Computed values

PMCA copper zinc tin sulfide by BLYP => theoretical HOMO-LUMO gap 0.000 eV
Hf2ZrSnSe8 (P2/m, monoclinic) by MS0 => theoretical HOMO-LUMO gap 0.000 eV